Computed values

A surface Ir atom (bonded to 9 Ir, and to N of the adsorbate; 1.1 Å below the adsorbate-free surface's top heavy atom) beside reacted SiH(NMe2)3 (rearranged) on Ir(111), with a quarter layer of O in fcc hollows (2×2) (coverage 0.98 per nm²) was studied in r²SCAN on r²SCAN+rVV10 geometries (remark: other products may be lower), where its Q<sub>Bader</sub> of Ir (ground state) equals 0.09 e and its Bader charge on core-ionised Ir, counting the hole's positive charge equals -0.07 e.
Within RPBE on r²SCAN+rVV10 geometries, one cobalt atom on an unsupported 1H-WSe<sub>2</sub> monolayer with two neighbouring columns of selenium removed (remark: not checked against measurements; assumes that the spin changes freely; leaving the opening costs more) is found to have a ΔE‡ for passage through the sheet, relative to the landing site of 0.76 eV.
Within DFT (r2SCAN), substitutional Al on an In site near the amorphous Al<sub>2</sub>O<sub>3</sub>/amorphous In<sub>3</sub>GaZn<sub>2</sub>O<sub>8</sub> interface (2.3 Å into the amorphous In3GaZn2O8 from interface 1) (remark: one site in one model; shallow levels aren't counted) is found to have a preferred charge state for a Fermi level at the valence band top of amorphous In<sub>3</sub>GaZn<sub>2</sub>O<sub>8</sub> of 1 e and a q at E<sub>F</sub> = E<sub>CBM</sub> of amorphous In<sub>3</sub>GaZn<sub>2</sub>O<sub>8</sub> of 0.00 e.
An O atom (neighbours Ga at 1.80 Å (which has 3 O), Zn at 1.98 Å (4 O), In at 2.20 Å (4 O); 2.89 Å from the defect) at an O vacancy holding one H (charge 0; as H on metal; the missing O was bonded to 1 In, 2 Ga and 1 Zn; nearest metals Ga at 1.8 Å, In at 2.5 Å, Ga at 2.6 Å, Zn at 2.6 Å and Zn at 3.3 Å) in amorphous InGaZnO4 of low density (5.53 g/cm³) was studied in DFT (r2SCAN) (remark: not checked against measurements; a learned potential made the glass; it may ionize in a larger cell; this form is never the stable one in HSE06), where its ¹⁷O isotropic hyperfine coupling constant equals -42.9 MHz, its ¹⁷O hyperfine tensor eigenvalue closest to zero equals -33.1 MHz, its principal value of A(¹⁷O) with the second-largest magnitude equals -33.1 MHz and its ¹⁷O hyperfine principal value (largest in magnitude) equals -62.6 MHz.
an individual Zn atom on the (110) surface of Mo was studied in r²SCAN+rVV10 (remark: this method missed its lab check on barriers), where its activation energy for adatom hopping along the easiest direction equals 0.267 eV.
Within CCSD(T)//ωB97X-D3(BJ), the gas-phase ligand exchange CuCl + BH3 → CuH + BH2Cl (remark: not checked against measurements) is found to have an enthalpy change from reactants to products at 298 K of 21.4 kJ mol⁻¹.
CHCHCHC(C)C adsorbed on Ni/Si-terminated NiSi(111) was studied in optB88-vdW//rev-vdW-DF2 (remark: the same calculation in rev-vdW-DF2 missed its lab check), where its formation energy with CH<sub>4</sub>(g) and H<sub>2</sub>(g) as reference states equals 8.29 eV.
Within r²SCAN+rVV10, vacancy-compensated Er-doped Pca2₁ HfO<sub>2</sub>, Er on 12.5% of cation sites and vacancies on 3.12% of O sites (stress-free, one quasi-random Hf28Er4O62 cell, lowest unconstrained path found for polarization reversal in 32 formula units) (remark: not checked against measurements; its saddle is one of uniform reversal) is found to have a ferroelectric switching barrier of 35.8 meV per formula unit.
the gas-phase reaction SiCl<sub>2</sub>(NCO)⁻ → SiCl<sub>2</sub>⁻ + NCO was studied in ωB97M-V//ωB97X-D3(BJ) (remark: not checked against measurements), where its E<sub>diss</sub> at 0 K equals 4.91 eV.
Within DFT (r2SCAN), a N–Cl defect pair (NO–ClO) in monoclinic zirconia (charge 0, on the O site with 3 Zr at 2.05 to 2.16 Å and the O site with 4 Zr at 2.15 to 2.27 Å) (remark: such values missed their lab check, which had only other elements) is found to have an initial-state shift in Zr 3d core-electron binding energy (ΔCEBE) from its perfect-crystal value, for a single atom 1.5 Å from the defect center of -0.26 eV, an initial-state Zr 3d core-level binding-energy shift relative to the perfect crystal (single atom 2.9 Å from the defect center, lower value of the 2 inequivalent sites at that distance) of -0.28 eV, a Zr 3d BE(defective) − BE(pristine), initial state only, single atom, higher-valued of 2 kinds of site at 2.9 Å from the defect centre of 0.23 eV, an initial-state shift in Zr 3d core-electron binding energy (ΔCEBE) from its perfect-crystal value, for a single atom 3.1 Å from the defect center of -0.28 eV, an initial-state shift in Zr 3d core-electron binding energy (ΔCEBE) from its perfect-crystal value, for a single atom 3.3 Å from the defect center of 0.14 eV and an initial-state shift in Zr 3d core-electron binding energy (ΔCEBE) from its perfect-crystal value, for a single atom 3.6 Å from the defect center of -0.35 eV.
Mn replacing Ga (MnGa) in wurtzite gallium nitride (P6<sub>3</sub>mc) (charge +2, spin 1, about C3v symmetry) was studied in r²SCAN on HSE06 geometries, where its net unpaired spin on all gallium atoms combined equals 0.12 electrons, its net unpaired spin on all manganese atoms combined equals 1.99 electrons and its net unpaired spin on all nitrogen atoms combined equals -0.11 electrons.
Within B2GP-PLYP-D3(BJ)//ωB97X-D3(BJ), the gas-phase ion-pair formation e⁻ + YH(NHMe)2 → Y(NHMe)2⁺ + H⁻ + e⁻ (remark: not checked against measurements) is found to have an E<sub>th</sub> (thermochemical, 0 K) of 7.72 eV.